DFT results

According to r²SCAN+rVV10, chalcopyrite CdGeAs<sub>2</sub> in I-42d has an atomic volume of 25 Å^3/atom. According to r2SCAN meta-GGA, CuAl<sub>24</sub>B<sub>7</sub>N<sub>32</sub> in P1 has an atomic volume of 10 Å^3/atom. According to r2SCAN meta-GGA, Mg<sub>15</sub>ZrSi<sub>16</sub>O<sub>48</sub> in Cmm2 has an atomic volume of 8 Å^3/atom. According to r2SCAN meta-GGA, Ca<sub>3</sub>Ni<sub>6</sub>Ge<sub>2</sub> in Im-3m has an atomic volume of 16 Å^3/atom.